Calculated properties

We ran transition-state theory on r2SCAN+rVV10 on the etch step (*N)(*O)2Si(OH) + H2O(g) → (*O)2Si(OH)2 + *NH (H2O breaking the Si-N back bond) on NH2/OH/NH-terminated a-Si2N2O (1.7, 3.4 and 3.4 groups/nm², respectively) (scission of the 1.71 Å bond at the Si with starting bonds Si-O 1.62, 1.63, 1.63 Å and Si-N 1.71 Å, in-plane cell area 1.18 nm²) (remark: this method missed its lab check on barriers; a higher saddle may lie on the way; its edge-sharing tetrahedra may be unusually reactive; one patch of a glass that a learned potential made; one site of one small amorphous model; the surface is metastable, as it has a lower form) and found that its log10(r/s⁻¹) for barrier crossing per vacant site from the gas at 1 Torr and 250 °C is -5.6, its log10(r/s⁻¹) for barrier crossing per vacant site from the gas at 1 Torr and 600 °C is -2.5, its log10 of the forward rate constant (s⁻¹) at 25 °C, starting from the adsorbed reactant is -15.2, its log10 of the forward rate constant (s⁻¹) at 250 °C, starting from the adsorbed reactant is -3.1 and its log10 of the forward rate constant (s⁻¹) at 600 °C, starting from the adsorbed reactant is 3.4.
We ran HSE06 on r2SCAN+rVV10 geometries on wurtzite ZnO with Ca on 8.33% of the cation sites ((0001) film at -2% biaxial strain, one quasi-random Zn44Ca4O48 cell, uniform polarization reversal through the layered hexagonal structure) and found that its computed energy gap (at the transition state) is 2.82 eV.
When gaseous BMe2(NEtMe) (name: (ethylmethylamino)dimethylborane) is calculated with binary-encounter-Bethe (BEB) theory on G0W0 levels//ωB97X-D3(BJ) (remark: not checked against measurements), the total electron-impact ionization cross section Q_ion(10 eV) is 0.112 Å², the total electron-impact ionization cross section Q_ion(12 eV) is 0.527 Å², the total electron-impact ionization cross section Q_ion(15 eV) is 2.31 Å², the total electron-impact ionization cross section Q_ion(20 eV) is 6.87 Å², the total electron-impact ionization cross section Q_ion(30 eV) is 13.5 Å² and the total electron-impact ionization cross section Q_ion(50 eV) is 18.8 Å².
When Cs (single atom) / free-standing pristine 1L InSe is calculated with r2SCAN+rVV10 (remark: not checked against measurements), the penetration barrier through the sheet from the landing site is 3.16 eV.
We ran rev-vdW-DF2 on an isolated Ge atom adsorbed on the basal plane of single-layer 1T-HfS2 (remark: the same calculation in r2SCAN+rVV10 missed its lab check on barriers) and found that its surface migration energy by the hopping mechanism, easiest direction is 0.483 eV.
When the reaction SiH3N(CH3)2* → SiH2N(CH3)2* + H* on Si-terminated CoSi2(111) precovered with 3.6 N(CH3)2 per nm² (1.12 nm² cell) is calculated with RPBE//rev-vdW-DF2, the apparent activation energy relative to the gas-phase reactant is 1.55 eV.
When the (In_{Ge} + V_{Ge}) complex in Ge (at the measured lattice, charge 0, spin 1/2, about C2h symmetry, nucleus: Ge with 4 Ge at 2.44 to 2.45 Å, 4.13 Å from the atom with the most spin, mean of 4 alike) is calculated with PBEsol on HSE06 geometries (remark: probably depends on the cell's size; sensitive to the k-mesh; the isotropic part lacks core polarization), the ⁷³Ge isotropic HF parameter a is -3.67 MHz and the ⁷³Ge anisotropic hf coupling A_aniso (A∥ = A_iso + 2A_aniso) is -0.37 MHz.
We ran harmonic transition-state theory on optB88-vdW//rev-vdW-DF2 on SiH3CH3* dissociation into SiH2CH3* and H* on the Si-terminated (112) surface of tetragonal WSi2 with 18.5 preadsorbed W atoms per nm² (supercell area of 1.24 nm²) (remark: the same calculation in rev-vdW-DF2 missed its lab check on clean surfaces' barriers; an adsorbed state may be short-lived; it may split as it lands; the barrier may be far too high, as the path may not begin at the reactant's lowest pose; the layer is metastable; the barrier may be far too high, as the top wasn't joined to the reactant; no saddle, as the path falls straight to the products) and found that its log10 of the forward rate constant in s⁻¹ at 200 °C is 7.0, its log10 of the forward rate constant in s⁻¹ at 300 °C is 8.0 and its log10 of the forward rate constant in s⁻¹ at 400 °C is 8.7.
When the reaction Co* + TiF4(g) → [1 Ti in Co's place, with 2 F adsorbed]* + CoF2(g) at a top Co atom (originally bonded to 5 O) on clean (100) surface of CoO (1.42 nm² supercell) is calculated with r2SCAN+rVV10 (remark: not checked against measurements), the ΔE of the conversion reaction is 1.21 eV.
When a vacuum-separated HfO2 (001) slab containing 6 cation planes and constructed from the tetragonal structure (space group P42/nmc) (orientation given for a 3.6 × 3.6 × 5.2 Å bulk cell, each surface carrying 1 adsorbed HCl per 25 Å²) is calculated with r2SCAN+rVV10 (remark: not checked against measurements; the film left that phase as it relaxed, and what it became depends on the search), the mean bond length of surface oxygen with 4 cation neighbours is 2.19 Å, the mean Bader charge qB of μ_4-O at the surface is -1.35 e, the mean cation–OH bond distance for 2-fold coordinated OH at the surface is 2.11 Å and the avg. OH Bader charge (at the surface, bound to 2 cations) is -0.66 e.
When the reaction O-WF5* + BH3 → O-WHF4* + BH2F (ligand swap with a co-reactant; following O-H* + WF6 → O-WF5* + HF; the grafted W is bonded to one O of the surface) on α-cristobalite SiO2(101) surface with a single-silanol density of 4.9 nm⁻² (1.63 nm² supercell) is calculated with rev-vdW-DF2//r2SCAN+rVV10 (remark: not checked against measurements; a higher saddle may lie on the way; a lower path may exist), the activation barrier from the adsorbed state is 0.93 eV, the ΔE‡ measured from the infinitely separated reactants is 0.07 eV, the barrier for the back reaction out of an intermediate is 0.46 eV and the overall activation energy, largest rise from any state to a later one, with desorption included is 1.09 eV.
We ran r2SCAN molecular dynamics on one impact of a neutral 50 eV Ar atom on initially clean buckled-dimer Si(100)-p(2×2) with 10.2 Cl atoms added per nm² (0° incidence, aimed 0.1 Å from the midpoint of the widest opening between the uppermost atoms, line of flight 0.29 Å from a Cl atom lying 1.1 Å beneath the top and 0.60 Å from a Si atom lying 3.0 Å beneath the top, T_slab = 0 K, depths below the topmost host atom (negative above)) (remark: one trajectory, not a mean) and found that its projectile nearest-neighbour distance after 0.8 fs is 3.66 Å, its projectile nearest-neighbour distance after 5 fs is 3.01 Å, its projectile nearest-neighbour distance after 9.2 fs is 2.37 Å, its projectile nearest-neighbour distance after 13.5 fs is 1.76 Å, its projectile nearest-neighbour distance after 18.8 fs is 1.36 Å and its projectile nearest-neighbour distance after 20.1 fs is 1.39 Å.
We ran one-shot HSE06 on r2SCAN+rVV10 orbitals and geometries on a self-supporting (101)-cut sheet of tetragonal anatase (I41/amd) TiO2 made up of 6 layers of cations (2×1 cell, bare, 1 Y_Ti + 1 H_i per 39 Å² cell, dopants in the outermost cation layer) (remark: not checked against measurements) and found that its solution energy (taking up bixbyite Y2O3 and H2O and giving off rutile TiO2) is -0.002 eV per Y.
We ran r2SCAN meta-GGA on the recoil ejection of MoN from the surface of N/Mo(110) at a coverage of 3.6 atoms/nm² (kick along the outward normal to the group MoN as a whole with ligands that it shared with its neighbours, which has 10 Mo-Mo and 2 N-Mo bonds to the surface and whose Mo lies 1.08 Å below the highest atom, 0.84 nm² cell at 0 K) (remark: this method missed its lab check on differences between elements' cohesive energies) and found that its E_removal (neutral MoN to infinite separation, unrelaxed) is 10.87 eV.
When a C atom (in C2H3O2; bonded to 2 O and C) of reacted acetic acid (split into C2H3O2 (on Ti) and H (on O)) on bare (110) surface of rutile TiO2 (adsorption density 0.87 nm⁻²) is calculated with r2SCAN+rVV10 (remark: other products may be lower), the bonded C–O distance is 1.27 Å, the bond distance R(C–C) is 1.49 Å and the vertical distance above the highest heavy atom of the adsorbate-free surface is 1.3 Å.
We ran r2SCAN ΔSCF on a vacancy of Hf next to a vacancy of O in HfSiO4 [I41/amd] (charge 0, atom: O with 1 O at 1.49 Å, 1 Si at 1.71 Å and 1 Hf at 2.37 Å, 2.3 Å from the defect) (remark: such values missed their lab check) and found that its O 1s initial-state CLS vs. defect-free bulk is 2.45 eV.
When an H atom (neighbours Ga at 1.60 Å (which has 3 O), Ga at 2.05 Å (5 O); nearest O at 2.58 and 2.64 Å) at interstitial H (charge -1; as H on metal; nearest metals Ga at 1.6 Å, Ga at 2.0 Å, Ga at 3.1 Å, Ga at 3.6 Å and Ga at 3.6 Å) in Ga2O3 (amorphous) is calculated with r2SCAN meta-GGA (remark: such values missed their lab check, which had only other elements; a learned potential made the glass; usually not the lowest form at this charge), the ²H quadrupole coupling constant C_Q is 0.057 MHz and the EFG asymmetry parameter η is 0.43.
When Nb(CH3O)5 + CH3 → Nb(CH3O)4(HCHO) + CH4 (abstraction, gas phase) is calculated with transition-state theory with Eckart tunneling on PBE0-D3(BJ)//ωB97X-D3(BJ) (remark: not checked against measurements), the log10(k∞/cm³ molecule⁻¹ s⁻¹) at 100 °C is -16.7, the log10(k∞/cm³ molecule⁻¹ s⁻¹) at 200 °C is -16.2, the log10(k∞/cm³ molecule⁻¹ s⁻¹) at 300 °C is -15.7 and the log10(k∞/cm³ molecule⁻¹ s⁻¹) at 400 °C is -15.4.
When the aqueous cleavage of the Si-O bond of Si(CH2CH2CF3)(CH3)2-OSiH3 (a cluster model of a silylated oxide or low-k film) by F⁻ (3 further explicit waters, etchant at 1 mol/L, associative path) is calculated with ωB97M-V/SMD//B3LYP-D4 (remark: this method missed its lab check; the change with temperature is unreliable), the maximum Gibbs energy rise from the reactants or any minimum to a later transition state at 80 °C is 96.8 kJ mol⁻¹ and the log10(k_Eyring/s⁻¹) per bond at 80 °C with 1 mol/L etchant is -1.5.
We ran HISS on a Si DB with three O nearest neighbours near the interface of SiO2/4H-SiC, polar faces (4.6 Å into the amorphous SiO2 from interface 1, the Si face, (0001), of 4H-SiC against SiO2, total charge 0, reaction: Si• + HF → Si-F + H) (remark: one path at one site in one model; an end point may not be fully relaxed; not checked against measurements) and found that its asymptotic reaction energy (separated reactants to separated products) is -1.09 eV.
When interstitial Zn diffusion in TiB2 [No. 191] is calculated with r2SCAN meta-GGA (remark: not checked against measurements; may not be converged with the cell's size), the dissolution energy of Zn at the rate-limiting saddle point (reference: bulk zinc) is 10.80 eV.
We ran PBEsol on rescaled r2SCAN geometries on an added chlorine atom in amorphous Al60Ti40 (in one cell, at the highest saddle of the easiest endless path, with nearby atoms Ti 2.26, Al 2.29, Ti 2.33, Ti 2.34 Å away, without zero-point energy) (remark: not checked against measurements; for H in metallic glasses such barriers are mostly above the measured ones; a learned potential made the glass) and found that its per-atom activation energy of the permeation coefficient with Cl2 gas as the reference state is 1.12 eV.
We ran r2SCAN meta-GGA on a Si dangling bond (backed by three O) with added H near the interface of SiO2 on Si(001) under 1.5% biaxial tension (a-SiO2 side of interface 2, d = 3.6 Å) (remark: one site in one model; a lower structure may be missing; the same calculation in HSE06 missed its lab check) and found that its energy change on passivation, with atoms exchanged with H2 molecules and the Fermi level at the centre of the silicon band gap (negative if energy is released) is -1.89 eV.
When atomic I adsorbed on Al-terminated Al3Ta(110) precovered with 6.5 I per nm² (1.4 nm² cell) is calculated with RPBE//rev-vdW-DF2 (remark: the same calculation in rev-vdW-DF2 missed its lab check on clean surfaces; the layer rearranges into a higher form than its reference, and a lower one may exist; an adsorbed state may be short-lived; the layer has a lower arrangement that the search missed), the E_ads (negative if bound) is -0.62 eV and the change in adsorption energy relative to the clean surface (positive = weaker binding) is 1.88 eV.
When Ir on Ga's site in zinc-blende GaAs [F-43m] (net spin 0 μB at charge +2 and 1 μB at charge +1) is calculated with HSE06 hybrid DFT (remark: such energies were too low in their lab check), the vertical luminescence energy for conduction-band electron capture, initial defect charge +2 is 1.08 eV and the vertical optical transition energy for hole ionization at q = +2 is 0.27 eV.
When the protonolysis reaction HfH3F(g) + H2(g) → HfH4(g) + HF(g) is calculated with collision-limit rate theory on PBE0-D3(BJ)//ωB97X-D3(BJ) (remark: the same calculation in ωB97M-V missed its lab check on rates; no saddle was found, and the real rate may be far lower), the log10 of an upper bound on the high-pressure-limit rate coefficient in cm³ molecule⁻¹ s⁻¹ at 100 °C is -42.0, the log10 of an upper bound on the high-pressure-limit rate coefficient in cm³ molecule⁻¹ s⁻¹ at 200 °C is -35.0, the log10 of an upper bound on the high-pressure-limit rate coefficient in cm³ molecule⁻¹ s⁻¹ at 300 °C is -30.4 and the log10 of an upper bound on the high-pressure-limit rate coefficient in cm³ molecule⁻¹ s⁻¹ at 400 °C is -27.2.
When RuO2 [No. 136] (rutile structure, uniaxial tensile stress along [001]) is calculated with r2SCAN meta-GGA (remark: past the first instability in r2SCAN), the true tensile stress at 25% strain is 52.7 GPa.
We ran CCSD(T)//ωB97X-D3(BJ) on the reaction MoO2F2 + CH3CH(CH3)OH → MoO2(CH3CH(CH3)O)F + HF in the gas phase (remark: the same calculation in ωB97M-V missed its lab check on transition metals' reaction enthalpies) and found that its reaction enthalpy ΔHr (298 K) is -11.1 kJ mol⁻¹.
When one F atom on free-standing graphene with a four-atom hole (one C and its three neighbours) whose 6 rim atoms each carry one H (translocation transition state) is calculated with r2SCAN+rVV10 (remark: within the noise), the partial-Hessian harmonic wavenumber of the guest, 3rd highest mode, imaginary reported as negative is -92 cm⁻¹.
We ran PBEsol on rescaled r2SCAN geometries on a freestanding 1.19-nm-thick (111)-oriented thin film of Ag [No. 225] (slab of 5 atomic layers, ordered F adlayer (6.9 atoms/nm²) on the top surface) and found that its N(EF) per atom of the conductor is 0.302 states/(eV atom).
We ran HSE06 on r2SCAN geometries on an O atom (bonded to 1 In and 2 Ga; 3.19 Å from the defect) at interstitial H (charge +1; as a hydroxyl; nearest metals Ga at 2.5 Å, In at 2.6 Å, In at 2.8 Å, In at 2.8 Å and In at 3.1 Å) in amorphous In-Ga-Zn oxide (In:Ga:Zn = 2:3:1) (remark: such values missed their lab check; a learned potential made the glass) and found that its C_Q(¹⁷O) is 5.16 MHz.
We ran transition-state theory with Eckart tunneling on PBE0-D3(BJ)//ωB97X-D3(BJ) on the gas-phase abstraction Cu(P(CH3)3)(acac) + OH → Cu(CH3C(O)CHC(CH2)O)(P(CH3)3) + H2O (acac: acetylacetonate) (remark: not checked against measurements) and found that its log10(k∞/cm³ molecule⁻¹ s⁻¹) at 100 °C is -10.4, its log10(k∞/cm³ molecule⁻¹ s⁻¹) at 200 °C is -11.0, its log10(k∞/cm³ molecule⁻¹ s⁻¹) at 300 °C is -11.3 and its log10(k∞/cm³ molecule⁻¹ s⁻¹) at 400 °C is -11.5.